First-principles data

Crystal	System	Method	Remark	Result
amorphous Si3N4 substrate covered with NH2 at 4.3 per nm² and NH at 4.3 per nm²	etch step (*N)SiF3 + HF(g) → *NH + SiF4(g) (HF breaking the last Si-N back bond, with a neighbouring group of the surface as the proton's relay; once the site has reacted with 2 HF), initial coordination shell of the reacting Si: 3 F at 1.57, 1.58 and 1.59 Å plus 1 N at 1.68 Å, scissile bond 1.68 Å, supercell area 1.16 nm²	r2SCAN+rVV10	this method missed its lab check on barriers; a higher saddle may lie on the way; its edge-sharing tetrahedra may be unusually reactive; one patch of a glass that a learned potential made; one site of one small amorphous model; the reference surface relaxed to a lower form; the surface is metastable, as it has a lower form	activation energy from the adsorbed state 0.53 eV; transition-state energy relative to the separated reactants -0.32 eV; reverse barrier height (from an intermediate state) 0.93 eV; overall E_a (max. rise from any state to a later one, incl. desorption) 0.56 eV
Ge(111) surface with its remaining dangling bonds terminated by H	reaction I* + H* → HI(g) (recombinative desorption) at two neighbouring top atoms (Ge-I and Ge-H), 1.25 nm² slab cell	rev-vdW-DF2//r2SCAN+rVV10	r2SCAN+rVV10 missed its lab check on barriers; no saddle was found	activation energy 2.26 eV
hydroxylated Al2O3(0001) of the α phase, with 15.3 bridging OH groups per nm²	reaction O-H* + B(NMe2)3 → O-B(NMe2)2* + HNMe2 (first ligand exchange), periodic cell with a 1.37 nm² cross section	rev-vdW-DF2//r2SCAN+rVV10	r2SCAN+rVV10 missed its lab check on barriers	activation energy from the adsorbed state 1.80 eV; transition-state energy relative to the separated reactants 1.11 eV; backward activation energy from the adsorbed product complex 1.20 eV; overall E_a (max. rise from any state to a later state, incl. desorption) 1.80 eV
amorphous SiO2 with 1.4 free OH per nm²	etch step (*O)3Si(OH) + H2O(g) + H2O(g) → (*O)2Si(OH)2 + *OH + H2O(g) (H2O breaking the Si-O back bond, with a second H2O as the proton's relay), at the Si that starts bonded to O at 1.62, O at 1.64, O at 1.64 and O at 1.66 Å, whose 1.66 Å bond breaks, 1.45 nm² cell	HSE06-D3(BJ)//r2SCAN+rVV10 with a ωB97M-V cluster correction	r2SCAN+rVV10 missed its lab check on barriers; a higher saddle may lie on the way; one patch of a glass that a learned potential made; one site of one small amorphous model; the barrier may be largely the molecule's release from another site; the surface is metastable, as it has a lower form	activation energy from the adsorbed state 1.51 eV; transition-state energy relative to the separated reactants -0.30 eV; backward barrier from the surface-bound products 2.00 eV
hydroxylated monoclinic ZrO2(-111), with 4.5 bridging OH per nm²	reaction O-AlEt2* + H2O → O-AlEt(OH)* + C2H6 (co-reactant's ligand exchange; following O-H* + AlEt3 → O-AlEt2* + C2H6; the grafted Al is bonded to two O of the surface), 1.33 nm² cell	rev-vdW-DF2//r2SCAN+rVV10	r2SCAN+rVV10 missed its lab check on barriers; a higher saddle may lie on the way; a lower path may exist; the barrier may be largely the molecule's release from another site	activation energy from the adsorbed state 1.61 eV; transition-state energy relative to the separated reactants 0.34 eV
GaN(10-10), with one F on each top Ga and one H on each top N	etch step *GaF + *NH + HF(g) + HF(g) → *GaF-F + *NH-H + HF(g) (HF splitting its H-F bond over GaF and NH, with a second HF as the proton's relay), 0.99 nm² cell	RPBE//r2SCAN+rVV10	not checked against measurements; a higher saddle may lie on the way; a lower path may exist; the saddle covers only a later part of the step	activation energy from the adsorbed state 2.42 eV; transition-state energy relative to the separated reactants 2.07 eV
Si(100)-(2×1), with one H on each dimer atom	etch step Cl(g) → Cl (on its neighbour Si), with the surface's Si-Si parted (the first reaction of Cl• near the Si-Si back bond of (*Si)2(*SiH)SiCl), 1.18 nm² cell	rev-vdW-DF2//r2SCAN+rVV10	r2SCAN+rVV10 missed its lab check on barriers; a barrierless path may exist; another bond may react more easily; its electronic state is in doubt; semilocal DFT tends to lower or remove radicals' barriers; the etchant has already bound at the start; the path was followed in a higher electronic state; the saddle may be that of another motion	transition-state energy relative to the initial state of the path 0.06 eV
clean Si(001)-2×1, strained by +1.5% in its plane	reaction C (second layer) + Si (top layer) → C (top layer) + Si (second layer) (direct exchange between the top two layers; the two bonded atoms swap places directly, with no adatom or vacancy to help), 2.44 nm² cell	HSE06-D3(BJ)//r2SCAN+rVV10	not checked against measurements; its electronic state is in doubt; the reference surface relaxed to a lower form	highest minimum-to-saddle barrier 1.68 eV; reverse barrier (largest rise from a minimum to a saddle) 2.24 eV
(010) YF3	ligand transfer F* + Sn(acac)2 → acac* + SnF(acac), which hands acac to a top Y atom (originally bonded to 8 F), lateral cell area of 1.66 nm²	RPBE//r2SCAN+rVV10	r2SCAN+rVV10 missed its lab check on barriers; a lower path may exist	E_act relative to an intermediate state 0.36 eV; transition-state energy relative to the separated reactants 1.11 eV; backward barrier from the adsorbed product state 0.47 eV
clean Si0.5Ge0.5(100) p(2×2) with asymmetric dimers	etch step CHF3(g) → CHF2 (on 1 Ge) + F (on 1 Si) (CHF3 breaking its C-F bond), periodic slab with a lateral area of 1.22 nm²	RPBE//r2SCAN+rVV10	not checked against measurements; one random arrangement of the alloy	activation energy from the adsorbed state 0.87 eV; transition-state energy relative to the separated reactants 1.02 eV; reverse barrier 2.54 eV; overall energy barrier (largest rise from any state to a later one) 1.02 eV
clean (110) surface of GaP	etch step CF3I(g) → CF2 (on 1 Ga) + F (on 1 Ga) + I (on 1 P) (CF3I breaking its C-I bond), lateral cell area of 1.25 nm²	HSE06-D3(BJ)//r2SCAN+rVV10	not checked against measurements	activation energy from the adsorbed state 1.55 eV; transition-state energy relative to the separated reactants 0.80 eV; reverse barrier 1.25 eV; overall barrier (largest rise from any state to a later one) 1.55 eV
clean amorphous HfO2 surface	etch step *HfBr3 + HBr(g) → *HfBr3-Br + H (on 1 O), where Br is shared with Hf and Hf (HBr splitting its H-Br bond; once the site has reacted with 3 HBr), lateral cell area of 1.19 nm²	rev-vdW-DF2//r2SCAN+rVV10	not checked against measurements; a higher saddle may lie on the way; a lower path may exist; a surface atom is also pulled from its site; one patch of a glass that a learned potential made; the saddle covers only a later part of the step; the saddle may be that of another motion	transition-state energy relative to the initial state of the path 0.01 eV; transition-state energy relative to the separated reactants -0.68 eV; overall barrier (largest rise from any state to a later one) 0.01 eV